Computed values

Calculations on a carbon dangling bond (C on a top-layer Si site, with three C neighbors) near the interface between SiO₂ and the polar faces of 4H-SiC (model 4) (0.9 Å into the 4H-SiC from interface 1, the Si face, (0001), of 4H-SiC against SiO2, total charge +1, reaction: C-H + H in a bond of the channel → bare C + H2) with r2SCAN + harmonic transition-state theory (remark: one path at one site in one model; the bonds that change differ from those named; the reactants have a lower arrangement; only H's modes are counted; no tunnelling; the same calculation in HSE06 missed its lab check) yield a kH/kD for the forward reaction at 125 °C of 3.6 and a kH/kD for the forward reaction at 400 °C of 2.2.
With r2SCAN + harmonic transition-state theory, we obtain for a Si dangling bond (backed by one Ge, one O and one Si) near the interface of HfO2/SiO2 on Si0.5Ge0.5(001) strained to Si (0.4 Å into the Si0.5Ge0.5 from interface 4, the lower (001) face of Si0.5Ge0.5 against SiO2, total charge 0, reaction: Si-H → bare Si + H in a nearby bond) (remark: one path at one site in one model; the bonds that change differ from those named; only H's modes are counted; no tunnelling; the same calculation in HSE06 missed its lab check) a kH/kD for the forward reaction at 125 °C of 1.9, a kH/kD for the forward reaction at 400 °C of 1.6, a H/D KIE for the reverse step at 125 °C of 2.0 and a H/D KIE for the reverse step at 400 °C of 1.6.
Calculations on near-interface oxygen vacancy in a-HfO₂/a-InGaZn₄O₇ (2.7 Å into the amorphous InGaZn4O7 from interface 1, total charge +2, reaction: H in the O vacancy + H on a nearby anion → the vacancy + H2) with r2SCAN + harmonic transition-state theory (remark: one path at one site in one model; only H's modes are counted; no tunnelling; not checked against measurements) yield a kH/kD for the forward reaction at 125 °C of 3.8, a kH/kD for the forward reaction at 400 °C of 2.4, a H/D KIE for the reverse step at 125 °C of 2.5 and a H/D KIE for the reverse step at 400 °C of 2.1.
With r2SCAN + harmonic transition-state theory, we obtain for near-interface oxygen vacancy in a-Al₂O₃/a-InGaZnO₄ (0.7 Å into the amorphous InGaZnO4 from interface 2, total charge +1, reaction: H in the O vacancy → the vacancy + H on a nearby anion) (remark: one path at one site in one model; may include a change elsewhere in the stack; only H's modes are counted; no tunnelling; not checked against measurements) a kH/kD for the forward reaction at 125 °C of 1.9, a kH/kD for the forward reaction at 400 °C of 1.6, a H/D KIE for the reverse step at 125 °C of 4.7 and a H/D KIE for the reverse step at 400 °C of 2.6.
Calculations on a Ge dangling bond (back-bonds to two Ge and one Si) near the interface of SiO₂ on strain-relaxed Si₀.₂₅Ge₀.₇₅(001) (0.5 Å into the Si0.25Ge0.75 from interface 2, total charge +1, reaction: Ge-H + H in a bond of the channel → bare Ge + H2) with r2SCAN + harmonic transition-state theory (remark: one path at one site in one model; the reactants have a lower arrangement; only H's modes are counted; no tunnelling; the same calculation in HSE06 missed its lab check) yield a kH/kD for the forward reaction at 125 °C of 1.9 and a kH/kD for the forward reaction at 400 °C of 1.6.
Calculations on an O vacancy near the interface of amorphous Al2O3 on amorphous InGaZn4O7 (1.0 Å into the amorphous InGaZn4O7 from interface 1, total charge +1, reaction: H in the O vacancy → the vacancy + H on a nearby anion) with r2SCAN + harmonic transition-state theory (remark: one path at one site in one model; only H's modes are counted; no tunnelling; not checked against measurements) yield a kH/kD for the forward reaction at 125 °C of 1.8, a kH/kD for the forward reaction at 400 °C of 1.6, a H/D KIE for the reverse step at 125 °C of 4.8 and a H/D KIE for the reverse step at 400 °C of 2.6.
With r2SCAN + harmonic transition-state theory, we obtain for regular In-O bond near the a-HfO₂/a-In₃GaZn₂O₈ interface (2.3 Å into the amorphous In3GaZn2O8 from interface 1, total charge 0, reaction: among the atoms of In-O + HF, a step that breaks O-H and forms O-H) (remark: one path at one site in one model; a more direct path may be much lower; only H's modes are counted; no tunnelling; not checked against measurements) a kH/kD for the forward reaction at 125 °C of 1.6, a kH/kD for the forward reaction at 400 °C of 1.4, a H/D KIE for the reverse step at 125 °C of 1.9 and a H/D KIE for the reverse step at 400 °C of 1.6.
Calculations on near-interface oxygen vacancy in a-Al₂O₃/a-In₃GaZn₂O₈ (6.7 Å into the amorphous In3GaZn2O8 from interface 2, total charge +2, reaction: H in the O vacancy + H on a nearby anion → the vacancy + H2) with r2SCAN + harmonic transition-state theory (remark: one path at one site in one model; only H's modes are counted; no tunnelling; not checked against measurements) yield a kH/kD for the forward reaction at 125 °C of 2.9 and a kH/kD for the forward reaction at 400 °C of 2.1.
With r2SCAN + harmonic transition-state theory, we obtain for a pristine Zn–O bond near the a-SiO₂/a-InGaZnO₄ interface (structural model 2) (0.1 Å into the amorphous SiO2 from interface 1, total charge 0, reaction: Zn-O + H2 → Zn-H + H-O) (remark: one path at one site in one model; may include a change elsewhere in the stack; only H's modes are counted; no tunnelling; not checked against measurements) a kH/kD for the forward reaction at 125 °C of 2.2, a kH/kD for the forward reaction at 400 °C of 2.1, a H/D KIE for the reverse step at 125 °C of 3.7 and a H/D KIE for the reverse step at 400 °C of 2.4.
With r2SCAN + harmonic transition-state theory, we obtain for near-interface oxygen vacancy in a-Al₂O₃/a-InGa₃Zn₂O₈ (0.3 Å into the amorphous InGa3Zn2O8 from interface 1, total charge +2, reaction: H in the O vacancy + H on a nearby anion → the vacancy + H2) (remark: one path at one site in one model; only H's modes are counted; no tunnelling; not checked against measurements) a kH/kD for the forward reaction at 125 °C of 4.6, a kH/kD for the forward reaction at 400 °C of 2.7, a H/D KIE for the reverse step at 125 °C of 2.3 and a H/D KIE for the reverse step at 400 °C of 2.1.
Calculations on a dangling bond on a Si atom back-bonded to three Si, near the interface between SiO₂ and Si-strained Si₀.₇₅Ge₀.₂₅(001) (0.8 Å into the Si0.75Ge0.25 from interface 2, total charge 0, reaction: Si-H + H′2 → Si-H′ + HH′) with r2SCAN + harmonic transition-state theory (remark: one path at one site in one model; only H's modes are counted; no tunnelling; the same calculation in HSE06 missed its lab check) yield a kH/kD for the forward reaction at 125 °C of 2.5, a kH/kD for the forward reaction at 400 °C of 2.2, a H/D KIE for the reverse step at 125 °C of 2.5 and a H/D KIE for the reverse step at 400 °C of 2.2.
With r2SCAN + harmonic transition-state theory, we obtain for V_O near the interface of an amorphous Al₂O₃ layer on bixbyite In₂O₃(001) (5.1 Å into the amorphous Al2O3 from interface 2, total charge +1, reaction: H in the O vacancy → the vacancy + H on a nearby anion) (remark: one path at one site in one model; an end point may not be fully relaxed; only H's modes are counted, with one too many at the saddle; no tunnelling; not checked against measurements) a kH/kD for the forward reaction at 125 °C of 0.7 and a kH/kD for the forward reaction at 400 °C of 0.9.
Calculations on an As dangling bond (backed by one Al, one Ga and one In) near the interface of Al₂O₃ on As-terminated In₀.₅Ga₀.₅As(001) (1.1 Å into the In0.5Ga0.5As from interface 1, the upper As-terminated (001) face of In0.5Ga0.5As against Al2O3, total charge 0, reaction: As-H → bare As + H on a nearby anion) with r2SCAN + harmonic transition-state theory (remark: one path at one site in one model; only H's modes are counted; no tunnelling; not checked against measurements) yield a kH/kD for the forward reaction at 125 °C of 2.2 and a kH/kD for the forward reaction at 400 °C of 1.7.
Calculations on an interface-adjacent O vacancy for o-Hf₀.₅Zr₀.₅O₂(100) on a-SiO₂ (5.0 Å into the amorphous SiO2 from interface 1, total charge 0, reaction: Si-Si + H2 → Si-H + H-Si) with r2SCAN + harmonic transition-state theory (remark: one path at one site in one model; may include a change elsewhere in the stack; only H's modes are counted; no tunnelling; not checked against measurements) yield a kH/kD for the forward reaction at 125 °C of 1.6, a kH/kD for the forward reaction at 400 °C of 1.8, a H/D KIE for the reverse step at 125 °C of 2.6 and a H/D KIE for the reverse step at 400 °C of 1.9.
Calculations on a normal Ge-Ge bond near the interface between nitrided GeO₂ and Ge(001) (1.1 Å into the Ge from interface 2, total charge 0, reaction: among the atoms of Ge-Ge + H2O, a step that breaks Ge-Ge and O-H and forms Ge-H and Ge-H) with r2SCAN + harmonic transition-state theory (remark: one path at one site in one model; a more direct path may be much lower; only H's modes are counted; no tunnelling; not checked against measurements) yield a kH/kD for the forward reaction at 125 °C of 5.1, a kH/kD for the forward reaction at 400 °C of 2.7, a H/D KIE for the reverse step at 125 °C of 1.8 and a H/D KIE for the reverse step at 400 °C of 1.6.
With r2SCAN + harmonic transition-state theory, we obtain for a near-interface V_N in a pseudomorphic Al₀.₂₅Ga₀.₇₅N/GaN(0001) heterostructure (1.0 Å into the Al0.25Ga0.75N from interface 1, the Ga face, (0001), of GaN against Al0.25Ga0.75N, total charge +2, reaction: H in the N vacancy → the vacancy + H on a nearby anion) (remark: one path at one site in one model; only H's modes are counted; no tunnelling; not checked against measurements) a kH/kD for the forward reaction at 125 °C of 1.1 and a kH/kD for the forward reaction at 400 °C of 1.3.
Calculations on a Si dangling bond (backed by three Si, a centre of the Pb family) near the interface of Si2N2O on Si(001) (0.8 Å into the Si from interface 1, total charge 0, reaction: Si-H → H in one of that atom's back bonds) with r2SCAN + harmonic transition-state theory (remark: one path at one site in one model; only H's modes are counted, with one too many at the saddle; no tunnelling; the same calculation in HSE06 missed its lab check) yield a kH/kD for the forward reaction at 125 °C of 1.4 and a kH/kD for the forward reaction at 400 °C of 1.2.
Calculations on an O vacancy near the interface of amorphous ZrO2 on amorphous SiO2 (5.4 Å into the amorphous SiO2 from interface 1, total charge 0, reaction: Si-Si + H2 → Si-H + H-Si) with r2SCAN + harmonic transition-state theory (remark: one path at one site in one model; may include a change elsewhere in the stack; only H's modes are counted; no tunnelling; not checked against measurements) yield a kH/kD for the forward reaction at 125 °C of 2.3, a kH/kD for the forward reaction at 400 °C of 2.1, a H/D KIE for the reverse step at 125 °C of 3.2 and a H/D KIE for the reverse step at 400 °C of 2.1.
Calculations on a Si dangling bond backed by two Si and one Ge near the interface of the HfO₂/SiO₂ stack on Si₀.₇₅Ge₀.₂₅(001) strained to Si (0.4 Å into the Si0.75Ge0.25 from interface 1, the upper (001) face of Si0.75Ge0.25 against SiO2, total charge 0, reaction: Si-H → H in one of that atom's back bonds) with r2SCAN + harmonic transition-state theory (remark: one path at one site in one model; only H's modes are counted; no tunnelling; the same calculation in HSE06 missed its lab check) yield a kH/kD for the forward reaction at 125 °C of 1.7, a kH/kD for the forward reaction at 400 °C of 1.5, a H/D KIE for the reverse step at 125 °C of 1.4 and a H/D KIE for the reverse step at 400 °C of 1.4.
With r2SCAN + harmonic transition-state theory, we obtain for missing O atom near the interface of a HfO₂ film on Ge(001) (0.4 Å into the amorphous HfO2 from interface 1, the upper (001) face of Ge against HfO2, total charge +1, reaction: H in the O vacancy → the vacancy + H on a nearby anion) (remark: one path at one site in one model; may include a change elsewhere in the stack; only H's modes are counted; no tunnelling; not checked against measurements) a kH/kD for the forward reaction at 125 °C of 1.7, a kH/kD for the forward reaction at 400 °C of 1.5, a H/D KIE for the reverse step at 125 °C of 5.1 and a H/D KIE for the reverse step at 400 °C of 2.6.
Calculations on regular Si-Si bonding site near the interface of Si(001) with SiO₂ (0.2 Å into the amorphous SiO2 from interface 2, total charge 0, reaction: Si-Si + H2 → Si-H + H-Si) with r2SCAN + harmonic transition-state theory (remark: one path at one site in one model; a route with other bond changes is lower; only H's modes are counted; no tunnelling; not checked against measurements) yield a kH/kD for the forward reaction at 125 °C of 2.1, a kH/kD for the forward reaction at 400 °C of 2.0, a H/D KIE for the reverse step at 125 °C of 2.7 and a H/D KIE for the reverse step at 400 °C of 1.9.
Calculations on an O vacancy near the interface of amorphous HfO2 on amorphous InGaZnO4 (2.6 Å into the amorphous InGaZnO4 from interface 2, total charge 0, reaction: the O vacancy + H2 → 2 H on its cations) with r2SCAN + harmonic transition-state theory (remark: one path at one site in one model; only H's modes are counted; no tunnelling; not checked against measurements) yield a kH/kD for the forward reaction at 125 °C of 3.7, a kH/kD for the forward reaction at 400 °C of 2.5, a H/D KIE for the reverse step at 125 °C of 1.6 and a H/D KIE for the reverse step at 400 °C of 1.5.
With r2SCAN + harmonic transition-state theory, we obtain for an oxygen vacancy (V_O) in the vicinity of the β-Ga₂O₃(2̄01)/amorphous Al₂O₃ interface (0.7 Å into the amorphous Al2O3 from interface 2, total charge +1, reaction: H in the O vacancy → the vacancy + H on a nearby anion) (remark: one path at one site in one model; only H's modes are counted, with one too many at the saddle; no tunnelling; not checked against measurements) a kH/kD for the forward reaction at 125 °C of 0.9 and a kH/kD for the forward reaction at 400 °C of 1.0.
Calculations on a Si dangling bond (backed by three Si, a centre of the Pb family) near the interface of interface between Si₄O₅N₂ and Si(001) (0.9 Å into the Si from interface 1, total charge 0, reaction: Si-H → bare Si + H in a nearby bond) with r2SCAN + harmonic transition-state theory (remark: one path at one site in one model; only H's modes are counted; no tunnelling; the same calculation in HSE06 missed its lab check) yield a kH/kD for the forward reaction at 125 °C of 2.0, a kH/kD for the forward reaction at 400 °C of 1.7, a H/D KIE for the reverse step at 125 °C of 1.7 and a H/D KIE for the reverse step at 400 °C of 1.5.
Calculations on near-interface V_N, Si₃N₄ on the polar faces of Al₀.₂₅Ga₀.₇₅N (1.2 Å into the amorphous Si3N4 from interface 1, the metal face, (0001), of Al0.25Ga0.75N against Si3N4, total charge +1, reaction: the N vacancy + H2 → 2 H on its cations) with r2SCAN + harmonic transition-state theory (remark: one path at one site in one model; only H's modes are counted; no tunnelling; not checked against measurements) yield a kH/kD for the forward reaction at 125 °C of 2.2, a kH/kD for the forward reaction at 400 °C of 2.0, a H/D KIE for the reverse step at 125 °C of 2.2 and a H/D KIE for the reverse step at 400 °C of 1.7.
With r2SCAN + harmonic transition-state theory, we obtain for near-interface O vacancy in Al₂O₃/GaN(0001) (1.1 Å into the amorphous Al2O3 from interface 1, the Ga face, (0001), of GaN against Al2O3, total charge 0, reaction: the O vacancy + H2 → 2 H on its cations) (remark: one path at one site in one model; only H's modes are counted, with one too many at the saddle; no tunnelling; not checked against measurements) a kH/kD for the forward reaction at 125 °C of 1.1, a kH/kD for the forward reaction at 400 °C of 1.1, a H/D KIE for the reverse step at 125 °C of 0.7 and a H/D KIE for the reverse step at 400 °C of 0.8.
Calculations on a Si dangling bond back-bonded to three Si atoms near the HfSiO₄/Si(001) interface (0.6 Å into the Si from interface 1, the upper (001) face of Si against HfSiO4, total charge 0, reaction: Si• + H2 → Si-H + H) with r2SCAN + harmonic transition-state theory (remark: one path at one site in one model; the released atom ends up bonded, not free; only H's modes are counted; no tunnelling; the same calculation in HSE06 missed its lab check) yield a kH/kD for the forward reaction at 125 °C of 4.6 and a kH/kD for the forward reaction at 400 °C of 2.8.
Calculations on near-interface V_O, SiO₂ on the polar faces of GaN (6.1 Å into the amorphous SiO2 from interface 1, the Ga face, (0001), of GaN against SiO2, total charge 0, reaction: Si-Si + H2O → Si-OH + H-Si) with r2SCAN + harmonic transition-state theory (remark: one path at one site in one model; may include a change elsewhere in the stack; only H's modes are counted, with one too many at the saddle; no tunnelling; not checked against measurements) yield a kH/kD for the forward reaction at 125 °C of 1.5, a kH/kD for the forward reaction at 400 °C of 1.2, a H/D KIE for the reverse step at 125 °C of 0.7 and a H/D KIE for the reverse step at 400 °C of 0.8.
With r2SCAN + harmonic transition-state theory, we obtain for threefold-coordinated Si atom bonded to two Si and one O, close to the Al₂O₃/Si(001) interface (0.6 Å into the Si from interface 2, the lower (001) face of Si against Al2O3, total charge +1, reaction: Si-H + H in a bond of the channel → bare Si + H2) (remark: one path at one site in one model; only H's modes are counted; no tunnelling; the same calculation in HSE06 missed its lab check) a kH/kD for the forward reaction at 125 °C of 2.2, a kH/kD for the forward reaction at 400 °C of 1.7, a H/D KIE for the reverse step at 125 °C of 2.3 and a H/D KIE for the reverse step at 400 °C of 2.1.
With r2SCAN + harmonic transition-state theory, we obtain for an N dangling bond (backed by two Si) near the interface of Si₃N₄ on the polar faces of GaN (3.3 Å into the amorphous Si3N4 from interface 2, the N face, (000-1), of GaN against Si3N4, total charge 0, reaction: N• + H2 → N-H + H) (remark: one path at one site in one model; the released atom ends up bonded, not free; more than one step, with one saddle converged; only H's modes are counted; no tunnelling; not checked against measurements) a kH/kD for the forward reaction at 125 °C of 3.1 and a kH/kD for the forward reaction at 400 °C of 2.3.
Calculations on a Si3≡C• dangling bond near the Al₂O₃/4H-SiC(0001) interface (1.0 Å into the 4H-SiC from interface 2, the C face, (000-1), of 4H-SiC against Al2O3, total charge +1, reaction: among the atoms of C-H + H on an anion, a step that breaks C-H, O-Al and O-H and forms C-H, O-H and Al-O) with r2SCAN + harmonic transition-state theory (remark: one path at one site in one model; a more direct path may be much lower; only H's modes are counted; no tunnelling; not checked against measurements) yield a kH/kD for the forward reaction at 125 °C of 5.4, a kH/kD for the forward reaction at 400 °C of 2.8, a H/D KIE for the reverse step at 125 °C of 5.4 and a H/D KIE for the reverse step at 400 °C of 2.7.
Calculations on near-interface oxygen vacancy in a-La₂O₃/a-SiO₂ (2.4 Å into the amorphous La2O3 from interface 1, total charge +1, reaction: H in the O vacancy → the vacancy + H on a nearby anion) with r2SCAN + harmonic transition-state theory (remark: one path at one site in one model; may include a change elsewhere in the stack; a lower spin state wasn't relaxed; only H's modes are counted; no tunnelling; not checked against measurements) yield a kH/kD for the forward reaction at 125 °C of 1.2, a kH/kD for the forward reaction at 400 °C of 1.3, a H/D KIE for the reverse step at 125 °C of 5.1 and a H/D KIE for the reverse step at 400 °C of 2.7.